Computed values

Formula	Symmetry	Case	Functional	Average distance from each atom to its closest neighbor [Å]	Slab thickness between the outermost nuclei [Å]	Shortest interatomic contact [Å]
BaBiBO4	C2/m	(110) surface, 9.5 Å film	HSE	1.740	8.645	1.336